Calculated properties

1. rhombohedral germanium monotelluride, Ag interstitial defect: DD-RSH-CAM nearest-neighbour Ag–Te distance, charge state +1 2.80 angstrom, nearest-neighbour Ag–Ge distance, charge state -1 2.52 angstrom